With PBE+U, we obtain for As₄BaEuSi₄ (space group P4₂mc) a largest local magnetic moment (spin contribution) of 6.750 Bohr magnetons. Calculations on BeGeMn₂O₄ (space group C222₁) with PBE+U yield a largest local magnetic moment (spin contribution) of 4.510 Bohr magnetons.